Computed values

ωB97X-D3(BJ) run on gas-phase silylation reaction MoBr4 + SiH2Cl2 → Mo(SiHCl2)Br3 + HBr finished: d(H–Br) of the new bond in the second product = 1.42 Å, BO_Mayer(H–Br) of the new bond in product 2 = 0.99
ωB97X-D3(BJ) run on gas-phase reactant complex of MoO2Br2 + CH3C(O)OH -> MoO2(CH3C(O)O)Br + HBr (protolysis), S = 0 finished: H–Br separation for the bond created by the reaction = 2.34 Å, Mayer bond order of the H–Br bond formed in the reaction = 0.10
ωB97X-D3(BJ) run on reactant complex (RC) of the silylation MoBr4(g) + SiHCl3(g) → Mo(SiCl3)Br3(g) + HBr(g), spin multiplicity 3 finished: H–Br separation for the bond created by the reaction = 3.11 Å, Mayer bond order of the H–Br bond formed in the reaction = 0.00
ωB97X-D3(BJ) run on the reactant complex of the gas-phase protolysis W(CH3O)Br4 + CH3OH → W(CH3O)2Br3 + HBr, doublet finished: H–Br separation for the bond created by the reaction = 2.51 Å, Mayer bond order of the H–Br bond formed in the reaction = 0.03